Computed values

Task: estimate the MACE-MPA-0 (machine-learned potential) result for orthorhombic VAlFe₂ (space group #22).
Answer: mixing energy relative to VAl₃ and VFe₃ in the I4/mmm structure -57.18 meV atom⁻¹